Calculated properties

formula  space group  method  enthalpy of formation [eV/atom]
CMn4NZn2  P-3m1, trigonal  r²SCAN  -0.22
F$_{6}$K$_{2}$Se  P$\bar{3}$m1  r²SCAN  -2.38
NaNpO$_{4}$Rb$_{2}$  P2/m  r²SCAN  -2.44
F$_{6}$LiTlZr  P$\bar{3}$1c  r²SCAN  -3.38
Ca2VPt4Ge3  P-4m2  r²SCAN  -0.81
Ga$_{2}$NTa$_{4}$  Pbam  r²SCAN  -0.54
Ba5Mg18Si13  P-62m  r²SCAN  -0.34
Na$_{3}$Np$_{2}$S$_{6}$Sr  C2/m  r²SCAN  -1.91
AlS  Pnnm  r²SCAN  -0.97
LaPd$_{4}$Zn$_{8}$  I4/mmm  r²SCAN  -0.46
Ir$_{4}$Sb$_{3}$SnSr$_{2}$  P$\bar{4}$m2  r²SCAN  -0.58
C9H18CoN3OS2  P-1  r2SCAN+rVV10  -0.13
EuMg2Al2N4  Cm  r²SCAN  -1.25
TiNbGa2  P4/mmm  r²SCAN  -0.44
HfTa2Mo3  P4/mmm  r²SCAN  -0.11
Cl$_{6}$InPuSr  P$\bar{3}$1c  r2SCAN+rVV10  -2.23
C$_{2}$H$_{4}$N$_{8}$O$_{2}$Rb$_{2}$  P2$_{1}$/c  r2SCAN+rVV10  -0.47
S$_{10}$Ta$_{4}$Ti  R3m  r2SCAN+rVV10  -1.24
AgCa$_{2}$  Pnma  r²SCAN  -0.20
Rb$_{4}$Te$_{16}$Zr$_{3}$  C2/c  r2SCAN+rVV10  -0.84
Rh$_{9}$Sc$_{2}$W  P4/mmm  r²SCAN  -0.53
CeGe3Ru  Pm-3n, cubic  r²SCAN  -0.62
Ba4Am3O10  I4/mmm  r²SCAN  -3.02
Ho$_{2}$K$_{3}$PmSe$_{6}$  C2/m  r2SCAN+rVV10  -2.05
FePt$_{6}$W  C2/m  r²SCAN  -0.28
LaPS$_{4}$  P2$_{1}$/c  r2SCAN+rVV10  -1.28
Cl$_{4}$InTlZn  P2$_{1}$/m  r2SCAN+rVV10  -1.26
Al$_{2}$I$_{2}$La$_{3}$  C2/m  r2SCAN+rVV10  -1.02
GeSiTa  P3$_{2}$12  r²SCAN  -0.30
CaF$_{6}$MgZn  P$\bar{3}$1c  r²SCAN  -3.54
SrMgPt2Ga  I-4m2  r²SCAN  -0.90
MnPt$_{6}$Ti  P4/mmm  r²SCAN  -0.75